{"compound": "amorphous HfO2 film surface with an areal OH density of 6.7/nm²", "system": "reaction [C4H9S]* + Y(MeCp)3 → MeCp* + [C4H9S]Y(MeCp)2 (Y(MeCp)3 = tris(methylcyclopentadienyl)yttrium) at a full inhibitor layer of butanethiol (bound by BuSH + OH* → C4H9S* + H2O; 3.3 per nm²), 1.19 nm² supercell, gas pressure 10 Pa", "method": "transition-state theory on HSE06-D3(BJ)//r2SCAN+rVV10", "remark": "not checked against measurements; in the adsorbed product the ligand only bridges to the surface; one patch of a glass that a learned potential made; with estimated vibrations", "Arrhenius activation energy of desorption of the gaseous product (250 °C) [eV]": 1.46, "log10 of the rate constant of desorption of the gaseous product in s⁻¹ (250 °C)": 7.2}
{"compound": "β-Si3N4(0001) with 6.0 OH and 6.0 NH per nm², carrying the product of Mo(cht)(CO)3 → Mo(cht)(CO)2* + CO", "system": "H2 adsorbed, 1.50 nm² cell", "method": "r2SCAN+rVV10", "remark": "not checked against measurements; the precursor's own reaction is doubtful; the slab has a lower form", "molecular adsorption energy (negative if bound) [eV]": -0.07}
{"compound": "bare Ru(0001)", "system": "reaction Si(OH)(OtBu)3 → C12H27O4Si* + H* (by O-H scission; Si(OH)(OtBu)3 = tris(tert-butoxy)(hydroxy)silane) at a full inhibitor layer of (dimethylamino)trimethylsilane (bound by SiMe3(NMe2) → SiC5H14N* + ½ H2; 1.9 per nm²), less one molecule per cell,, 1.57 nm² cell, gas at 10 Pa", "method": "transition-state theory on optB88-vdW//r2SCAN+rVV10", "remark": "not checked against measurements; an unconfirmed saddle; assumes that the H is carried off; with estimated vibrations", "log10 of the net rate per site in s⁻¹, ignoring competing reactions (150 °C)": 4.2, "log10 of the net rate per site in s⁻¹, ignoring competing reactions (250 °C)": 4.2, "log10 of the net rate per site in s⁻¹, ignoring competing reactions (350 °C)": 4.1}
{"compound": "clean TiN(100) surface", "system": "reaction [C5H7O2]* + Mo(cht)(CO)3 → [C5H7O2]Mo(cht)(CO)2* + CO (Mo(cht)(CO)3 = tricarbonyl(cycloheptatriene)molybdenum) at a full inhibitor layer of acetylacetone (enol) (bound by Hacac → C5H7O2* + ½ H2; 3.4 per nm²), cell footprint 1.78 nm²", "method": "rev-vdW-DF2//r2SCAN+rVV10", "remark": "not checked against measurements; from a constrained structure, not a true saddle; its electronic state is in doubt", "activation barrier (from the adsorbed state) [eV]": 5.48}
{"compound": "(110) face of molybdenum with a half monolayer of atomic oxygen adsorbed in threefold hollow positions (2×1 periodicity)", "system": "reaction Ru(EtCp)2 → C14H17Ru* + H* (by C-H scission, on the surface's metal atoms; Ru(EtCp)2 = bis(ethylcyclopentadienyl)ruthenium) at a full inhibitor layer of (dimethylamino)trimethylsilane (bound by SiMe3(NMe2) → SiC3H9* + C2H6N*; 1.1 per nm²), cell footprint 1.82 nm²", "method": "r2SCAN+rVV10", "remark": "not checked against measurements; the inhibitors move aside, over an unknown barrier", "reaction energy (from the separated reactants to the adsorbed products) [eV]": 0.00}
{"compound": "amorphous SiO2 film surface with an areal OH density of 4.1/nm²", "system": "MoCl5 adsorbed on a full inhibitor layer of phenol (bound by phenol + OH* → C6H5O* + H2O; 4.1 per nm²), less one molecule per cell,, 1.45 nm² supercell, gas pressure 10 Pa", "method": "transition-state theory on HSE06-D3(BJ)//r2SCAN+rVV10", "remark": "not checked against measurements; one patch of a glass that a learned potential made; the slab has a lower form; with estimated vibrations", "log10 of the equilibrium fractional coverage by the intact molecule, ignoring reactions (400 °C)": -7.5}
{"compound": "clean tantalum (110) surface", "system": "HfCl4 adsorbed on a full inhibitor layer of aniline (bound by aniline → C6H6N* + ½ H2; 2.4 per nm²), less one molecule per cell,, 1.23 nm² supercell, gas pressure 10 Pa", "method": "transition-state theory on rev-vdW-DF2//r2SCAN+rVV10", "remark": "not checked against measurements; with estimated vibrations", "log10 of the equilibrium fractional coverage by the intact molecule, ignoring reactions (250 °C)": 0.0}
{"compound": "bare Cu(100)", "system": "reaction Ru(EtCp)2 → C14H17Ru* + H* (by C-H scission; Ru(EtCp)2 = bis(ethylcyclopentadienyl)ruthenium) at a full inhibitor layer of aniline (bound by aniline → C6H6N* + ½ H2; 3.9 per nm²), 1.01 nm² cell", "method": "r2SCAN+rVV10", "reacting C-H distance at the transition state [Å]": 1.82, "reacting H-Cu distance at the transition state [Å]": 2.96, "reacting C-Cu distance at the transition state [Å]": 2.13}
{"compound": "clean tungsten (110) surface", "system": "reaction [C4H9S]* + Mo(NtBu)2(NMe2)2 → NMe2* + [C4H9S]Mo(NtBu)2(NMe2) (Mo(NtBu)2(NMe2)2 = bis(tert-butylimido)bis(dimethylamido)molybdenum) at a full inhibitor layer of butanethiol (bound by BuSH → C4H9S* + ½ H2; 6.1 per nm²), less one molecule per cell,, cell footprint 1.48 nm²", "method": "rev-vdW-DF2//r2SCAN+rVV10", "remark": "not checked against measurements; from a constrained structure, not a true saddle; the reference layer relaxed to a lower form", "transition-state energy (relative to the separated reactants) [eV]": 7.24, "activation barrier (from the adsorbed state) [eV]": 7.91}
{"compound": "model Ru native oxide: disordered RuO2 overlayer on Ru(0001), 3.8 OH per nm²", "system": "reaction O-H* + AlMe3 → O-AlMe2* + CH4 (AlMe3 = trimethylaluminium), cell footprint 1.57 nm²", "method": "rev-vdW-DF2//r2SCAN+rVV10", "remark": "not checked against measurements; its electronic state is in doubt; one patch of a glass that a learned potential made; the reference surface relaxed to a lower form", "reaction energy (from the separated reactants to the adsorbed products) [eV]": -2.27, "reaction energy (from the separated reactants to the separated products) [eV]": -2.13, "reaction energy (from the separated reactants to the separated products, with the surface annealed) [eV]": -2.24, "desorption energy of the gaseous product [eV]": 0.13}
{"compound": "clean platinum (111) surface", "system": "reaction HfCp(NMe2)3 → Hf(C5H5)(NMe2)2* + NMe2* (HfCp(NMe2)3 = (cyclopentadienyl)tris(dimethylamido)hafnium), 1.07 nm² supercell, gas pressure 10 Pa", "method": "transition-state theory on r2SCAN+rVV10", "remark": "this method missed its lab check on sticking probabilities; crowded by its periodic images; its electronic state is in doubt; other bonds change too; the product can fall back, so it assumes a further step that takes 1 s; the saddle covers only part of the step; the saddle may be that of another motion", "log10 of the net rate per site in s⁻¹, ignoring competing reactions (150 °C)": 0.7, "log10 of the net rate per site in s⁻¹, ignoring competing reactions (250 °C)": 0.7, "log10 of the net rate per site in s⁻¹, ignoring competing reactions (350 °C)": 0.8, "log10 of the net rate per site in s⁻¹, ignoring competing reactions (450 °C)": 0.8}
{"compound": "distorted cubic TaN(100), bare", "system": "ethanol adsorbed, 1.54 nm² supercell, gas pressure 10 Pa", "method": "transition-state theory on optB88-vdW//r2SCAN+rVV10", "remark": "not checked against measurements; a structure isn't fully relaxed; its electronic state is in doubt; the ideal slab's distortion is peculiar to this cell", "log10 of the equilibrium fractional coverage by the intact molecule, ignoring reactions (250 °C)": -2.0}
{"compound": "amorphous Al2O3 film surface with an areal OH density of 7.2/nm²", "system": "bis(acetylacetonato)dioxomolybdenum adsorbed on a full inhibitor layer of acetylacetone (enol) (bound by Hacac + OH* → C5H7O2* + H2O; 3.6 per nm²), less one molecule per cell,, cell footprint 1.11 nm²", "method": "transition-state theory on ωB97M-V//r2SCAN+rVV10", "remark": "not checked against measurements; crowded by its periodic images; one patch of a glass that a learned potential made; the slab has a lower form; with estimated vibrations", "Arrhenius activation energy of molecular desorption (250 °C) [eV]": 1.11, "log10 of the rate constant of molecular desorption in s⁻¹ (150 °C)": 5.3, "log10 of the rate constant of molecular desorption in s⁻¹ (250 °C)": 7.9, "log10 of the rate constant of molecular desorption in s⁻¹ (350 °C)": 9.6}
{"compound": "OH/H2O-terminated GaN(0001), with OH on 3/4 and H2O on 1/4 of the topmost Ga atoms", "system": "HfCl4 adsorbed, cell footprint 1.05 nm²", "method": "transition-state theory on rev-vdW-DF2//r2SCAN+rVV10", "remark": "not checked against measurements; includes a surface proton's move; the polar slab has an unscreened field; the slab has a lower form", "Arrhenius activation energy of molecular desorption (250 °C) [eV]": 1.60, "log10 of the rate constant of molecular desorption in s⁻¹ (150 °C)": -0.3, "log10 of the rate constant of molecular desorption in s⁻¹ (250 °C)": 3.4, "log10 of the rate constant of molecular desorption in s⁻¹ (350 °C)": 5.9, "log10 of the rate constant of molecular desorption in s⁻¹ (450 °C)": 7.6}
{"compound": "hydroxylated (0001) surface of hexagonal La2O3 with 10.0 OH groups per nm²", "system": "reaction HfCl4 → HfCl3* + Cl* at a full inhibitor layer of aniline (bound by aniline + OH* → C6H6N* + H2O; 3.3 per nm²), less one molecule per cell,, cell footprint 1.20 nm²", "method": "r2SCAN+rVV10", "remark": "not checked against measurements; other bonds change too; the inhibitors move aside, over an unknown barrier; the slab has a lower form; the surface has many forms, and lower ones may exist", "reaction energy (from the separated reactants to the adsorbed products) [eV]": -2.32}
{"compound": "amorphous Si2N2O (1.7 NH2/nm², 3.4 OH/nm², 3.4 NH/nm²)", "system": "reaction N-H* + RuCp2 → N-Ru(C5H5)* + CpH (RuCp2 = bis(cyclopentadienyl)ruthenium), 1.18 nm² supercell, gas pressure 10 Pa", "method": "transition-state theory on ωB97M-V//r2SCAN+rVV10", "remark": "r2SCAN+rVV10 missed its lab check on sticking probabilities; its edge-sharing tetrahedra may be unusually reactive; one patch of a glass that a learned potential made; the product can fall back, so it assumes a further step that takes 1 s; the slab has a lower form; with estimated vibrations", "log10 of the net rate per site in s⁻¹, ignoring competing reactions (150 °C)": -26.3, "log10 of the net rate per site in s⁻¹, ignoring competing reactions (250 °C)": -20.3, "log10 of the net rate per site in s⁻¹, ignoring competing reactions (350 °C)": -16.3, "log10 of the net rate per site in s⁻¹, ignoring competing reactions (450 °C)": -13.6}
{"compound": "oxidised Co versus amorphous SiO2 pair: wurtzite CoO(0001) (5.7 bridging OH nm⁻²) against SiO2 with 4.1 OH nm⁻²", "system": "initial uptake of dicarbonyl(cyclopentadienyl)(ethyl)ruthenium with no inhibitor, at 10 Pa precursor", "method": "transition-state theory on HSE06-D3(BJ)//r2SCAN+rVV10 (no better than guessing on published processes)", "remark": "r2SCAN+rVV10 missed its lab check on sticking probabilities; first steps on ideal surfaces, not a film's selectivity; one patch of a glass that a learned potential made; the limits are for a further step that takes 1 s or no time; the slab has a lower form; this approach missed its lab check on selectivity; uptake on SiO2 is rough", "lower limit of log10 of the uptake rate on oxidised Co over that on SiO2 (150 °C)": -6.5, "lower limit of log10 of the uptake rate on oxidised Co over that on SiO2 (250 °C)": -7.9, "lower limit of log10 of the uptake rate on oxidised Co over that on SiO2 (350 °C)": -8.0, "upper limit of log10 of the uptake rate on oxidised Co over that on SiO2 (150 °C)": -5.4, "upper limit of log10 of the uptake rate on oxidised Co over that on SiO2 (250 °C)": -4.5, "upper limit of log10 of the uptake rate on oxidised Co over that on SiO2 (350 °C)": -3.9}
{"compound": "ZnO(0001) (wurtzite, hydroxylated, bridging OH 5.6/nm²)", "system": "reaction [C6H6N]* + MoCl5 → Cl* + [C6H6N]MoCl4 at a full inhibitor layer of aniline (bound by aniline + OH* → C6H6N* + H2O; 4.9 per nm²), less one molecule per cell,, 1.44 nm² supercell, gas pressure 10 Pa", "method": "transition-state theory on optB88-vdW//r2SCAN+rVV10", "remark": "not checked against measurements; from a constrained structure, not a true saddle; in the adsorbed product the ligand only bridges to the surface; its electronic state is in doubt; other bonds change too; the adsorbed precursor is ionized, so this holds only at about one per cell; the polar slab has an unscreened field; the reference layer relaxed to a lower form; with estimated vibrations", "log10 of the net rate per site in s⁻¹, ignoring competing reactions (250 °C)": -7.6, "log10 of the net rate per site in s⁻¹, ignoring competing reactions (400 °C)": -6.1, "log10 of the net rate per site in s⁻¹, ignoring competing reactions (550 °C)": -5.1}
{"compound": "amorphous WO3 with 4.1 OH per nm² (a model of tungsten's native oxide), carrying the product of O-H* + Ru(dmbd)(CO)3 → O-Ru(CO)3(dmbd·H)*", "system": "H2 adsorbed, cell footprint 1.46 nm²", "method": "r2SCAN+rVV10", "remark": "one patch of a glass that a learned potential made", "change in the cell's dipole moment on adsorption (positive if its positive end points outward) [e Å]": -0.03, "zero-point correction to the adsorption energy [eV]": 0.06, "harmonic entropy of adsorption (250 °C, 1 bar) [J/(mol K)]": -79}